{"formula": "V_O in a-Ga-Zn-O (Ga:Zn = 1:2)", "xc": "r2SCAN + transition-state theory", "remark": "a learned potential made the glass; not checked against measurements", "standard deviation across samples of the Arrhenius activation energy of defect diffusion, charge state +2, 100 to 400 °C [eV]": 0.30}
{"formula": "vacant O site in low-density amorphous InGaZnO4 (mass density 5.24 g/cm³)", "xc": "r2SCAN + transition-state theory", "remark": "a learned potential made the glass; not checked against measurements", "standard deviation across samples of the Arrhenius activation energy of defect diffusion, charge state +2, 100 to 400 °C [eV]": 0.24}